Calculated properties

We ran MACE-MPA-0 (machine-learned potential) on Cd12 Ta1 [Im-3] and found that its shear modulus (Hill average) is 11.47 GPa, its Young's modulus (Hill average) is 32.06 GPa, its elastic constant C11 is 67.96 GPa, its elastic constant C12 is 44.48 GPa, its elastic constant C44 is 11.29 GPa and its Poisson's ratio (Hill average) is 0.398.

When antiperovskite Co3CuN is calculated with PET-OMat-S (machine-learned potential), the shear modulus (Hill average) is 85.38 GPa, the Young's modulus (Hill average) is 221.6 GPa, the elastic constant C11 is 334.2 GPa, the elastic constant C12 is 107.0 GPa, the elastic constant C44 is 70.42 GPa and the Poisson's ratio (Hill average) is 0.298.

When Ca1 K1 Nb2 O6 [Cmmm] is calculated with SevenNet-0 (machine-learned potential), the shear modulus (Hill average) is 77.31 GPa, the Young's modulus (Hill average) is 198.5 GPa, the Poisson's ratio (Hill average) is 0.284, the longitudinal speed of sound in a polycrystal is 7.498 km/s, the transverse speed of sound in a polycrystal is 4.119 km/s and the elastic Debye temperature is 579.1 K.

We ran PET-MAD-S 1.6 (machine-learned potential) on ordered Sn0.5Ge0.5AlP2 [Amm2] (Amm2 ordered phase, 100% dissimilar pairs) and found that its shear modulus (Hill average) is 33.04 GPa, its Young's modulus (Hill average) is 82.64 GPa, its highest zone-centre vibration of the computed cell is 432.1 cm⁻¹, its energy relative to the Fmm2 order is 4.557 meV/atom, its Poisson's ratio (Hill average) is 0.251 and its longitudinal speed of sound in a polycrystal is 5.261 km/s.

When Al2 Hg1 Te4 [P-42m] is calculated with PET-OMAD-S (machine-learned potential), the shear modulus (Hill average) is 14.68 GPa, the Young's modulus (Hill average) is 38.13 GPa, the elastic constant C11 is 48.18 GPa, the elastic constant C12 is 34.00 GPa, the elastic constant C13 is 21.30 GPa and the elastic constant C33 is 40.00 GPa.

We ran PET-OMat-S (machine-learned potential) on Co5 Mo1 Ru1 W1 [P1] and found that its shear modulus (Hill average) is 127.1 GPa, its Young's modulus (Hill average) is 325.0 GPa, its highest zone-centre vibration of the computed cell is 289.4 cm⁻¹, its energy relative to the Amm2 order is -0.004 meV/atom, its Poisson's ratio (Hill average) is 0.279 and its longitudinal speed of sound in a polycrystal is 5.960 km/s.

We ran SevenNet-0 (machine-learned potential) on Cs2AuBi [Cmcm] and found that its shear modulus (Hill average) is 3.46 GPa, its Young's modulus (Hill average) is 9.53 GPa, its Poisson's ratio (Hill average) is 0.379, its longitudinal speed of sound in a polycrystal is 1.695 km/s, its transverse speed of sound in a polycrystal is 0.748 km/s and its elastic Debye temperature is 70.59 K.

We ran SevenNet-l3i5 (machine-learned potential) on Cr1 Cu3 [I4/mmm] (remark: not the ground state) and found that its shear modulus (Hill average) is 36.06 GPa, its Young's modulus (Hill average) is 98.79 GPa, its elastic constant C11 is 155.9 GPa, its elastic constant C12 is 111.7 GPa, its elastic constant C13 is 114.8 GPa and its elastic constant C33 is 143.9 GPa.